## rhombohedral KNbO$_{3}$ in R3m, rhombohedral
DFT-HSE06 results
calculated E$_{g}$^dir: 4.713 eV

## orthorhombic PbSiO$_{4}$ in Cmmm, orthorhombic
DFT-HSE06 results
calculated E$_{g}$^dir: 1.830 eV

## rhombohedral Zn$_{2}$HfSnO$_{6}$ in R3, rhombohedral, +1% biaxial strain in the (0001) plane
DFT-PBEsol results
calculated E$_{g}$^dir: 2.597 eV

## monoclinic AlInN$_{2}$ in Pm, monoclinic, Pm order with 44% unlike pairs
PBEsol+D3 results
calculated E$_{g}$^dir: 1.841 eV
experiment: Al0.5In0.5N (alloy, wurtzite, P63mc): optical gap = 2.56 eV (film, sputtered on sapphire, degenerate n-type 10^20-10^21 cm-3, Burstein-Moss shifted)

## monoclinic CuGaSSe in Cc, monoclinic, -0.75% biaxial strain in the (001) plane
HSE06+D3(BJ)-ATM results
calculated E$_{g}$^dir: 1.561 eV
experiment: unstrained CuGaSSe (I-42d): optical gap = 1.92 eV (absorption)

## orthorhombic Pb$_{2}$TiSnO$_{6}$ in Pmm2, orthorhombic
B3LYP results
calculated E$_{g}$^dir: 3.482 eV

## tetragonal SrO in P4/nmm, tetragonal
GW (G0W0@PBE) results
calculated E$_{g}$^dir: 4.698 eV
experiment: SrO (NaCl structure, Fm-3m): smallest direct gap = 5.79 eV (2 K, at X)

## diamond cubic Si
DFT-HSE06 results
calculated E$_{g}$^dir: 3.322 eV
experiment: smallest direct gap = 3.4 eV (298 K, at Γ)